Computed values

Q: What does r²SCAN+rVV10 give for WAg₂S₄ (P4̄2m) (at a temperature of 300 K)?
A: The lattice thermal conductivity κ_L is 1.9 W m⁻¹ K⁻¹, the lattice thermal conductivity κ_pure of isotopically pure material is 1.9 W m⁻¹ K⁻¹, the κ_lat (grain size 100 nm) is 1.5 W m⁻¹ K⁻¹, the thermal diffusivity due to phonons is 1.3 mm²/s, the isochoric heat capacity Cv is 1.44 MJ/(m³ K) and the heat-capacity-weighted anharmonic linewidth-to-frequency ratio in percent is 5.4.

Task: estimate the r²SCAN+rVV10 result for HgCdTe2 (I-42d) (at 300 K).
Answer: lattice thermal conductivity along the a axis 0.65 W m⁻¹ K⁻¹, lattice thermal conductivity κ_l in the b direction 0.65 W m⁻¹ K⁻¹ and κ_ph ∥ c 0.69 W m⁻¹ K⁻¹